Relaxed structures from a DFT study of randomly placed Co atoms on Ni sites in NiSi (Pnma); 12.0 per 100 lattice sites, or 24% of the Ni sites

They can include metastable forms, forms that only their symmetry keeps from distorting, and reference structures, such as a clean host or a free molecule. Many lattices were held, and may come from another functional. Learned potentials proposed many of the starting structures, and made any amorphous part.

A periodic cell (23 Co, 73 Ni and 96 Si atoms), relaxed in PBEsol with the lattice free:
192
Lattice="0.0003 6.482 -11.2405 -10.2849 -6.4793 -5.6184 -10.2854 6.4796 5.6191" pbc="T T T"
Ni -10.325 -0.822 -15.104
Si -11.906 0.853 -14.508
Si -13.766 2.427 -13.618
Si -8.658 2.443 -13.628
Ni -10.244 0.822 -12.983
Ni -15.397 4.022 -12.993
Ni -10.261 4.066 -12.996
Ni -5.103 4.057 -12.995
Ni -12.818 0.78 -12.307
Ni -7.682 0.844 -12.3
Ni -7.648 4.049 -12.312
Ni -12.84 4.068 -12.307
Si -11.183 -0.813 -11.662
Si -11.251 2.442 -11.683
Si -6.034 2.43 -11.663
Si -16.32 5.664 -11.653
Si -11.229 5.703 -11.697
Si -6.042 5.68 -11.661
Si -9.359 -2.425 -10.77
Si -14.486 0.847 -10.766
Si -9.367 0.802 -10.769
Si -14.502 4.024 -10.76
Si -9.364 4.066 -10.83
Si -4.201 4.062 -10.789
Ni -12.909 -0.809 -10.184
Ni -7.733 -0.797 -10.188
Co -12.886 2.429 -10.163
Ni -7.767 2.452 -10.193
Ni -7.762 5.65 -10.189
Ni -18.047 5.691 -10.171
Ni -12.897 5.652 -10.175
Ni -2.601 5.697 -10.171
Co -10.293 -4.04 -9.497
Co -10.32 -0.822 -9.508
Co -15.465 2.428 -9.498
Ni -10.324 2.474 -9.503
Co -5.173 2.471 -9.499
Co -15.458 5.662 -9.514
Ni -10.339 5.658 -9.49
Co -5.182 5.66 -9.504
Si -11.897 -2.44 -8.912
Si -11.89 0.808 -8.897
Si -6.744 0.85 -8.913
Si -17.05 4.04 -8.916
Si -6.757 4.05 -8.882
Si -1.643 4.056 -8.876
Si -17.011 7.265 -8.857
Si -11.944 7.302 -8.902
Si -6.776 7.284 -8.913
Si -11.972 4.037 -8.847
Si -13.777 -0.823 -7.979
Si -8.682 -0.793 -7.987
Si -13.773 2.444 -8.02
Si -8.658 2.414 -7.975
Si -3.512 2.434 -7.988
Si -18.93 5.674 -7.966
Si -13.826 5.671 -7.972
Si -8.651 5.67 -7.987
Si -3.526 5.676 -8.002
Si -13.771 8.905 -7.981
Si -8.621 8.904 -8.006
Ni -10.254 -2.447 -7.355
Ni -15.379 0.795 -7.355
Co -10.257 0.841 -7.359
Ni -5.109 0.822 -7.361
Ni -15.406 4.025 -7.362
Ni -10.242 4.056 -7.37
Ni -10.266 7.297 -7.367
Ni -5.111 7.323 -7.367
Ni -10.235 10.52 -7.372
Ni -5.1 4.034 -7.35
Co -15.376 7.323 -7.345
Ni -12.793 -2.446 -6.693
Co -7.685 -2.394 -6.693
Ni -12.828 0.817 -6.689
Ni -7.659 0.798 -6.704
Ni -17.96 4.052 -6.673
Co -12.824 4.057 -6.694
Ni -7.68 4.056 -6.69
Ni -2.522 4.07 -6.689
Ni -12.821 7.27 -6.669
Ni -7.67 7.278 -6.691
Co -12.834 10.538 -6.685
Ni -7.664 10.544 -6.677
Si -11.2 -0.782 -6.098
Si -6.068 -0.827 -6.065
Si -16.368 2.416 -6.063
Si -11.239 2.446 -6.097
Si -11.232 5.648 -6.067
Si -16.347 5.696 -6.104
Si -6.049 5.673 -6.072
Si -11.258 8.934 -6.087
Si -11.232 12.124 -6.084
Si -11.212 -4.058 -6.014
Si -6.087 2.429 -6.017
Si -6.084 8.908 -6.014
Si -9.374 -5.663 -5.16
Si -14.463 -2.457 -5.18
Si -9.341 -2.436 -5.177
Si -14.499 0.813 -5.161
Si -9.376 0.836 -5.218
Si -4.195 0.843 -5.156
Si -14.483 4.043 -5.199
Si -4.201 4.013 -5.156
Si -14.544 7.311 -5.171
Si -9.349 7.315 -5.179
Si -9.328 10.508 -5.159
Si -9.33 4.029 -5.143
Ni -12.889 -0.806 -4.574
Ni -7.764 -0.769 -4.56
Ni -12.891 2.426 -4.553
Co -7.774 2.402 -4.551
Ni -12.914 5.684 -4.552
Ni -7.746 5.685 -4.56
Co -12.912 -4.068 -4.547
Ni -7.745 -4.076 -4.547
Ni -18.037 2.438 -4.549
Co -2.601 2.434 -4.545
Ni -12.896 8.892 -4.546
Co -7.762 8.898 -4.539
Co -10.313 -4.033 -3.885
Ni -15.456 -0.833 -3.871
Ni -10.337 -0.799 -3.877
Ni -5.161 -0.801 -3.87
Ni -15.479 2.449 -3.862
Ni -10.347 2.408 -3.876
Co -5.181 2.428 -3.885
Ni -15.483 5.637 -3.873
Ni -10.318 5.682 -3.878
Ni -5.184 5.664 -3.868
Ni -10.339 8.911 -3.868
Si -11.932 -2.464 -3.29
Si -6.78 -2.41 -3.279
Si -17.083 0.779 -3.28
Si -6.771 0.849 -3.263
Si -1.613 0.853 -3.275
Si -6.779 4.01 -3.299
Si -6.77 7.317 -3.263
Si -11.95 0.801 -3.224
Si -17.099 4.061 -3.215
Si -11.909 4.056 -3.247
Si -11.924 7.284 -3.245
Si -13.791 -0.807 -2.359
Si -8.643 -0.809 -2.371
Si -8.645 2.441 -2.386
Si -3.497 2.436 -2.414
Si -8.662 5.646 -2.353
Si -13.798 5.685 -2.37
Si -8.616 8.91 -2.388
Si -3.477 -0.805 -2.344
Si -18.925 2.442 -2.344
Si -13.776 2.407 -2.344
Ni -15.412 0.819 -1.75
Ni -15.369 4.042 -1.751
Ni -10.236 10.503 -1.75
Ni -10.236 0.829 -1.741
Ni -5.098 0.819 -1.741
Co -10.251 4.009 -1.733
Ni -5.112 4.047 -1.745
Ni -10.236 7.319 -1.742
Ni -17.954 0.783 -1.054
Co -12.833 0.781 -1.08
Ni -7.678 0.796 -1.065
Ni -2.533 0.833 -1.062
Ni -7.667 4.046 -1.081
Ni -12.826 4.078 -1.072
Ni -12.805 7.288 -1.065
Ni -7.688 7.28 -1.057
Si -11.269 2.421 -0.451
Si -16.392 2.461 -0.461
Si -11.183 5.65 -0.478
Si -6.1 2.428 -0.436
Si -6.087 5.659 -0.425
Si -11.204 8.908 -0.388
Si -9.35 4.037 0.417
Si -14.471 0.817 0.462
Si -9.333 0.831 0.478
Si -4.217 0.812 0.472
Si -14.466 4.039 0.47
Si -9.348 7.273 0.498
Co -12.894 2.441 1.08
Co -7.758 2.44 1.074
Co -7.764 5.642 1.068
Ni -12.872 5.685 1.055
Ni -15.473 2.442 1.745
Ni -10.336 2.449 1.752
Ni -5.192 2.444 1.751
Ni -10.349 5.629 1.754
Si -11.974 4.033 2.394
Si -6.807 4.048 2.351
Si -8.634 5.662 3.227
Ni -10.238 7.281 3.881

A periodic cell (23 Co, 73 Ni and 96 Si atoms), relaxed in PBEsol with the lattice free:
192
Lattice="-0.0036 -0.0017 -11.2626 -10.3236 -9.662 -0.0046 -10.3225 9.6609 -0.0018" pbc="T T T"
Si -19.725 0.809 -10.865
Si -14.547 0.805 -10.864
Si -9.399 -5.65 -10.825
Si -14.575 -5.632 -10.831
Si -14.525 -2.45 -10.798
Si -9.401 -2.411 -10.843
Si -4.25 -2.429 -10.808
Si -9.38 0.809 -10.809
Si -4.199 0.825 -10.823
Si -14.578 4.034 -10.834
Si -9.401 4.026 -10.824
Si -9.406 7.228 -10.779
Ni -7.768 -7.261 -10.201
Ni -12.934 -7.196 -10.21
Co -12.953 -4.071 -10.186
Ni -7.792 -4.031 -10.22
Ni -18.103 -0.788 -10.203
Ni -12.952 -0.795 -10.208
Ni -7.779 -0.817 -10.203
Ni -2.621 -0.844 -10.2
Ni -12.954 2.427 -10.193
Ni -7.781 2.441 -10.216
Ni -12.952 5.639 -10.2
Ni -7.767 5.611 -10.195
Ni -10.379 -7.261 -9.52
Ni -15.526 -4.027 -9.501
Ni -10.369 -4.005 -9.528
Co -5.191 -4.031 -9.522
Ni -15.513 -0.812 -9.516
Ni -10.385 -0.82 -9.518
Ni -5.198 -0.787 -9.508
Ni -15.498 2.406 -9.501
Ni -10.368 2.42 -9.508
Co -5.2 2.398 -9.537
Co -10.368 5.588 -9.527
Ni -10.367 8.892 -9.513
Si -6.777 -5.624 -8.916
Si -17.125 -2.419 -8.899
Si -12.043 -2.44 -8.882
Si -6.785 -2.449 -8.902
Si -17.11 0.804 -8.862
Si -11.991 0.806 -8.869
Si -6.798 0.835 -8.912
Si -1.667 0.819 -8.912
Si -11.986 4.038 -8.859
Si -11.912 7.215 -8.891
Si -11.97 -5.62 -8.848
Si -6.777 4.006 -8.839
Si -8.704 -7.215 -8.004
Si -13.789 -4.056 -7.973
Si -8.707 -4.051 -8.008
Si -19.023 -0.835 -8
Si -13.864 -0.788 -7.981
Si -8.679 -0.81 -8.019
Si -3.484 -0.797 -8.008
Si -8.672 2.431 -8.002
Si -3.571 2.453 -8.022
Si -13.868 5.612 -8.014
Si -8.714 5.634 -7.998
Si -13.804 2.396 -7.949
Ni -10.287 -8.854 -7.397
Co -10.279 -5.62 -7.382
Ni -15.447 -2.475 -7.385
Ni -10.295 -2.427 -7.399
Ni -5.108 -2.384 -7.387
Co -15.454 0.829 -7.368
Ni -10.278 0.807 -7.392
Ni -5.125 0.778 -7.383
Ni -15.452 3.988 -7.384
Ni -10.288 3.995 -7.376
Co -5.114 4.081 -7.354
Co -10.288 7.256 -7.372
Co -12.862 -5.719 -6.719
Ni -7.697 -5.631 -6.689
Ni -18.016 -2.413 -6.696
Co -12.865 -2.36 -6.718
Ni -7.713 -2.428 -6.698
Ni -18.049 0.799 -6.697
Co -12.855 0.76 -6.704
Ni -7.704 0.809 -6.698
Ni -2.533 0.852 -6.707
Co -7.73 4.022 -6.719
Co -12.858 4.067 -6.706
Ni -12.866 7.219 -6.707
Si -11.231 -7.212 -6.065
Si -11.349 -4.046 -6.118
Si -6.092 -4.028 -6.086
Si -16.398 -0.808 -6.1
Si -11.283 -0.81 -6.09
Si -6.103 -0.804 -6.067
Si -0.925 -0.816 -6.09
Si -16.422 2.392 -6.069
Si -11.316 2.409 -6.096
Si -6.09 2.471 -6.111
Si -11.237 5.632 -6.075
Si -6.144 5.599 -6.056
Si -14.518 -5.612 -5.23
Si -9.43 -5.645 -5.218
Si -14.504 -2.439 -5.209
Si -9.404 -2.416 -5.202
Si -4.218 -2.41 -5.195
Si -19.734 0.819 -5.171
Si -14.555 0.796 -5.235
Si -9.397 0.815 -5.195
Si -4.232 0.814 -5.2
Si -14.527 4.022 -5.212
Si -9.355 4.059 -5.181
Si -9.41 7.202 -5.207
Ni -7.781 -7.238 -4.566
Ni -7.798 -4.049 -4.575
Ni -18.111 -0.812 -4.579
Ni -12.946 -0.778 -4.554
Ni -7.786 -0.801 -4.573
Ni -2.609 -0.787 -4.569
Ni -12.95 2.405 -4.556
Ni -7.773 2.411 -4.575
Ni -2.63 2.387 -4.564
Ni -12.946 5.645 -4.57
Co -12.941 -4.041 -4.548
Co -7.771 5.66 -4.534
Co -10.372 -7.232 -3.902
Ni -15.524 -4.01 -3.891
Ni -10.363 -4.017 -3.893
Ni -5.199 -4.023 -3.891
Ni -15.513 -0.83 -3.89
Ni -10.372 -0.806 -3.879
Ni -5.188 -0.81 -3.875
Ni -15.515 2.414 -3.888
Ni -10.364 2.422 -3.886
Ni -5.192 2.429 -3.888
Co -10.377 5.627 -3.894
Ni -10.37 8.839 -3.883
Si -11.967 -5.649 -3.301
Si -17.143 -2.415 -3.256
Si -12.01 -2.43 -3.28
Si -6.812 -2.424 -3.269
Si -17.099 0.794 -3.262
Si -6.796 0.812 -3.266
Si -11.956 4.041 -3.276
Si -6.792 4.051 -3.263
Si -11.956 7.223 -3.264
Si -6.786 -5.648 -3.236
Si -11.99 0.814 -3.223
Si -1.622 0.835 -3.211
Si -8.734 -7.263 -2.391
Si -13.825 -4.06 -2.404
Si -8.684 -4.036 -2.38
Si -19.012 -0.789 -2.369
Si -13.855 -0.768 -2.352
Si -8.677 -0.808 -2.371
Si -3.478 -0.791 -2.36
Si -8.669 2.419 -2.388
Si -3.54 2.423 -2.351
Si -13.871 5.606 -2.365
Si -8.691 5.644 -2.414
Si -13.851 2.407 -2.341
Ni -10.3 -5.607 -1.76
Ni -15.437 -2.439 -1.757
Ni -10.302 -2.427 -1.764
Ni -5.12 -2.401 -1.766
Ni -10.27 0.809 -1.763
Ni -5.123 0.789 -1.759
Ni -10.281 4.012 -1.756
Co -10.268 -8.881 -1.742
Co -15.46 0.814 -1.74
Co -15.442 4.008 -1.746
Co -5.126 4.054 -1.743
Ni -10.286 7.254 -1.741
Ni -12.864 -5.657 -1.071
Ni -7.704 -5.655 -1.066
Ni -12.875 -2.41 -1.073
Ni -7.693 -2.43 -1.065
Ni -18.013 0.823 -1.07
Co -12.856 0.807 -1.076
Ni -7.687 0.818 -1.058
Co -2.56 0.823 -1.078
Ni -12.857 4.041 -1.057
Ni -7.71 4.028 -1.067
Ni -12.866 7.215 -1.061
Ni -18.035 -2.415 -1.048
Si -11.257 -7.281 -0.485
Si -16.399 -0.803 -0.458
Si -11.28 -0.785 -0.462
Si -0.95 -0.771 -0.459
Si -16.386 2.415 -0.451
Si -6.059 -4.051 -0.44
Si -11.299 -4.028 -0.425
Si -6.091 -0.806 -0.439
Si -11.282 2.394 -0.45
Si -6.052 2.447 -0.436
Si -11.233 5.631 -0.414
Si -6.094 5.627 -0.448

A periodic cell (23 Co, 73 Ni and 96 Si atoms), relaxed in PBEsol with the lattice free:
192
Lattice="5.1515 -0.0026 -11.2504 10.3075 6.4657 5.6286 5.1497 -12.9218 -0.0037" pbc="T T T"
Si 6.127 -2.38 -10.805
Ni 7.67 -7.282 -10.18
Ni 7.678 -4.065 -10.183
Co 7.686 -0.765 -10.16
Co 10.253 -10.464 -9.517
Co 10.271 -7.284 -9.518
Ni 10.248 -4.04 -9.507
Co 5.105 -0.839 -9.52
Si 8.682 -8.89 -8.872
Si 8.679 -5.692 -8.897
Si 8.632 -2.396 -8.915
Si 8.642 0.824 -8.906
Si 13.794 -8.919 -8.844
Si 11.932 -10.5 -8.019
Si 6.813 -7.297 -7.969
Si 11.946 -7.284 -8.006
Si 6.797 -4.042 -7.994
Si 11.926 -4.046 -7.99
Si 6.781 -0.771 -8.028
Si 11.932 -0.804 -7.995
Ni 10.356 -8.881 -7.358
Co 15.503 -8.876 -7.377
Ni 10.337 -5.665 -7.376
Ni 15.504 -5.666 -7.375
Ni 5.21 -2.41 -7.367
Ni 10.325 -2.422 -7.389
Ni 10.325 0.821 -7.391
Co 5.206 0.803 -7.337
Co 7.768 -8.909 -6.698
Co 12.906 -8.888 -6.704
Ni 12.919 -5.659 -6.687
Ni 7.758 -5.642 -6.678
Ni 7.783 -2.416 -6.694
Ni 12.884 -2.424 -6.679
Ni 7.795 0.82 -6.679
Ni 12.905 0.813 -6.68
Ni 12.949 4.049 -6.677
Si 9.377 -10.499 -6.092
Si 9.338 -7.296 -6.083
Si 14.515 -7.306 -6.098
Si 14.527 -4.022 -6.097
Si 4.207 -0.786 -6.069
Si 14.52 -0.819 -6.069
Si 14.536 2.42 -6.076
Si 9.382 2.474 -6.064
Si 9.388 -4.045 -6.044
Si 9.389 -0.798 -6.043
Si 14.558 5.689 -6.046
Si 6.113 -8.873 -5.192
Si 11.265 -8.875 -5.191
Si 6.058 -5.675 -5.156
Si 11.223 -5.655 -5.182
Si 16.383 -5.648 -5.187
Si 6.094 -2.425 -5.186
Si 16.408 -2.429 -5.233
Si 6.07 0.813 -5.208
Si 11.211 0.822 -5.164
Si 16.383 0.802 -5.168
Si 11.225 4.026 -5.198
Si 11.201 -2.425 -5.136
Ni 7.698 -10.509 -4.567
Ni 7.692 -7.25 -4.554
Ni 12.853 -7.256 -4.559
Ni 17.986 -7.25 -4.565
Ni 7.676 -4.037 -4.565
Ni 12.845 -4.038 -4.575
Ni 17.994 -4.049 -4.56
Co 2.544 -0.791 -4.56
Ni 7.677 -0.801 -4.559
Ni 12.841 -0.807 -4.567
Ni 7.684 2.402 -4.553
Ni 12.853 2.431 -4.565
Ni 10.269 -10.487 -3.87
Co 5.123 -7.303 -3.899
Ni 10.253 -7.271 -3.871
Ni 15.427 -7.266 -3.87
Co 10.268 -4.079 -3.898
Ni 5.096 -4.02 -3.868
Ni 15.418 -4.019 -3.872
Ni 5.115 -0.819 -3.87
Co 10.277 -0.782 -3.893
Ni 15.421 -0.836 -3.86
Co 10.274 2.43 -3.884
Ni 15.418 2.447 -3.874
Si 8.649 -8.888 -3.256
Si 13.841 -8.907 -3.283
Si 13.818 -5.641 -3.256
Si 19.053 -5.643 -3.267
Si 8.732 -2.425 -3.275
Si 3.504 0.795 -3.269
Si 8.707 0.804 -3.272
Si 13.827 0.802 -3.258
Si 13.834 4.071 -3.26
Si 8.657 -5.626 -3.225
Si 3.462 -2.399 -3.244
Si 13.797 -2.427 -3.233
Si 6.766 -10.518 -2.359
Si 11.956 -7.266 -2.376
Si 17.109 -7.257 -2.36
Si 6.774 -7.238 -2.372
Si 6.788 -4.057 -2.358
Si 11.91 -3.999 -2.37
Si 17.115 -4.017 -2.374
Si 1.651 -0.794 -2.371
Si 6.799 -0.809 -2.368
Si 11.919 -0.85 -2.358
Si 6.797 2.413 -2.361
Si 11.941 2.427 -2.391
Ni 5.198 -8.889 -1.762
Ni 10.344 -8.882 -1.751
Ni 15.503 -5.642 -1.754
Ni 5.191 -2.414 -1.761
Ni 15.498 -2.415 -1.751
Ni 5.159 -5.65 -1.747
Ni 10.359 -5.662 -1.747
Co 10.329 -2.429 -1.722
Ni 5.175 0.806 -1.746
Ni 10.358 0.81 -1.735
Ni 15.505 0.786 -1.743
Ni 10.347 4.049 -1.737
Ni 7.745 -8.87 -1.072
Ni 12.929 -8.887 -1.065
Co 7.759 -5.647 -1.072
Ni 12.902 -5.637 -1.062
Ni 18.073 -5.628 -1.075
Co 2.6 -2.421 -1.083
Ni 7.763 -2.436 -1.07
Co 12.931 -2.436 -1.093
Ni 2.608 0.814 -1.061
Ni 7.779 0.805 -1.058
Ni 12.928 0.809 -1.08
Ni 12.931 4.026 -1.07
Si 14.52 -7.253 -0.451
Si 9.344 -7.247 -0.457
Si 4.18 -4.014 -0.466
Si 9.381 -0.831 -0.463
Si 9.334 -10.492 -0.431
Si 4.219 -7.311 -0.422
Si 9.383 -4.041 -0.43
Si 14.507 -4.019 -0.449
Si 4.166 -0.826 -0.438
Si 14.491 -0.835 -0.398
Si 9.395 2.42 -0.433
Si 14.536 2.422 -0.45
Si 11.236 -8.87 0.436
Si 6.081 -5.676 0.434
Si 6.081 -2.424 0.437
Si 11.247 -2.433 0.412
Si 6.089 0.803 0.437
Si 6.056 -12.095 0.47
Si 6.09 -8.902 0.474
Si 11.222 -5.636 0.471
Si 16.404 -5.65 0.455
Si 11.261 0.779 0.456
Si 11.277 4.064 0.462
Co 7.687 -10.499 1.079
Ni 7.692 -7.274 1.073
Ni 12.845 -7.254 1.059
Ni 7.672 -4.025 1.064
Ni 12.842 -4.042 1.075
Ni 7.701 -0.818 1.061
Co 12.817 -0.813 1.078
Ni 7.693 2.427 1.06
Ni 12.847 2.414 1.062
Ni 10.244 -7.279 1.743
Ni 15.419 -7.267 1.742
Co 10.272 -4.031 1.737
Ni 15.406 -4.008 1.734
Ni 5.108 -0.803 1.742
Ni 5.117 2.427 1.739
Ni 10.257 -0.816 1.753
Ni 10.29 2.421 1.756
Si 13.821 0.757 2.338
Si 8.683 -5.624 2.351
Si 13.834 -5.644 2.393
Si 8.697 -2.449 2.385
Si 13.803 -2.385 2.374
Si 8.665 0.809 2.378
Si 8.675 4.045 2.362
Si 11.963 -0.859 3.249
Si 11.93 -7.284 3.26
Si 11.916 -3.986 3.262
Si 11.975 2.425 3.286
Si 6.776 2.454 3.271
Co 15.498 -5.651 3.883
Co 10.331 -2.392 3.907
Ni 10.363 0.792 3.876
Ni 10.346 4.054 3.874
Co 12.947 -2.432 4.549
Ni 12.918 -5.64 4.552
Ni 12.927 0.774 4.57
Si 14.547 -4.036 5.186
